Computed values

fcc Pt
functional: r2SCAN meta-GGA
reflectance at a wavelength of 58.4 nm from time-dependent density functional theory: 26.6 %
reflectance at a wavelength of 30.4 nm from time-dependent density functional theory: 3.74 %
1/α at 58.4 nm (TDDFT): 3.6 nm
1/α at 30.4 nm (TDDFT): 8.5 nm

Ce4C2Cl5 [Immm, no. 71]
functional: r2SCAN meta-GGA
reflectance at a wavelength of 58.4 nm from time-dependent density functional theory: 7.4 %
reflectance at a wavelength of 30.4 nm from time-dependent density functional theory: 0.94 %
1/α at 58.4 nm (TDDFT): 8.6 nm
1/α at 30.4 nm (TDDFT): 43.3 nm

Al2Si2O7 [C2/m]
functional: r2SCAN meta-GGA
reflectance at a wavelength of 58.4 nm from time-dependent density functional theory: 19.5 %
reflectance at a wavelength of 30.4 nm from time-dependent density functional theory: 1.1 %
1/α at 58.4 nm (TDDFT): 5.9 nm
1/α at 30.4 nm (TDDFT): 19.7 nm

SrCoRuO5 [P21/c]
functional: r2SCAN meta-GGA
reflectance at a wavelength of 58.4 nm from time-dependent density functional theory: 6.34 %
reflectance at a wavelength of 30.4 nm from time-dependent density functional theory: 1.62 %
1/α at 58.4 nm (TDDFT): 8.7 nm
1/α at 30.4 nm (TDDFT): 15.2 nm

Si2BAs [R3m, no. 160]
functional: r2SCAN meta-GGA
reflectance at a wavelength of 58.4 nm from time-dependent density functional theory: 9.6 %
reflectance at a wavelength of 30.4 nm from time-dependent density functional theory: 0.20 %
1/α at 58.4 nm (TDDFT): 42.3 nm
1/α at 30.4 nm (TDDFT): 101.3 nm

Ca2GdRuO6 [P21/c, no. 14]
functional: r2SCAN meta-GGA
reflectance at a wavelength of 58.4 nm from time-dependent density functional theory: 4.27 %
reflectance at a wavelength of 30.4 nm from time-dependent density functional theory: 3.29 %
1/α at 58.4 nm (TDDFT): 11.2 nm
1/α at 30.4 nm (TDDFT): 12.6 nm

Sr2InGe [P21/m, no. 11]
functional: r2SCAN meta-GGA
reflectance at a wavelength of 58.4 nm from time-dependent density functional theory: 0.70 %
reflectance at a wavelength of 30.4 nm from time-dependent density functional theory: 0.52 %
1/α at 58.4 nm (TDDFT): 27.4 nm
1/α at 30.4 nm (TDDFT): 28.6 nm

Bi3FeO7 [P21, no. 4]
functional: r2SCAN meta-GGA
reflectance at a wavelength of 58.4 nm from time-dependent density functional theory: 8.2 %
reflectance at a wavelength of 30.4 nm from time-dependent density functional theory: 0.67 %
1/α at 58.4 nm (TDDFT): 10.9 nm
1/α at 30.4 nm (TDDFT): 15.1 nm

Ca3MoO6 [P21/c, no. 14]
functional: r2SCAN meta-GGA
reflectance at a wavelength of 58.4 nm from time-dependent density functional theory: 5.3 %
reflectance at a wavelength of 30.4 nm from time-dependent density functional theory: 2.82 %
1/α at 58.4 nm (TDDFT): 9.9 nm
1/α at 30.4 nm (TDDFT): 11.7 nm